Simulation summary

CdSnS2 (P4mm), at 2 GPa by rev-vdW-DF2 (remark: doubtful) => density of states within about 0.2 eV of the Fermi level 0.222 states/eV per atom
Sn4N4Cl3Br, sheet by GGA-PBEsol => mean distance to the nearest neighbour 2.291 Å, height between the outermost atoms 5.761 Å, lattice constant a 6.970 Å, lattice constant b 8.328 Å, mean distance from the Sn site to its 4 nearest neighbours 2.163 Å